When an O atom (bonded to 2 In and 1 Ga; 3.37 Å from the defect) at interstitial H (charge +1; as a hydroxyl; nearest metals Zn at 2.4 Å, Ga at 2.6 Å, Ga at 2.6 Å, In at 3.1 Å and Zn at 3.2 Å) in a-InGaZnO$_4$ (low density, 5.53 g/cc) is calculated with r²SCAN (remark: not checked against measurements; a learned potential made the glass; without the cell's charged background, about 0.2 eV higher per unit of positive charge; with the core hole its sign may differ), the O 1s binding energy shift without final-state effects, relative to the O average in the defect-free film is -0.29 eV and the defect-induced initial-state shift in the O 1s binding energy of the same atom is 0.09 eV.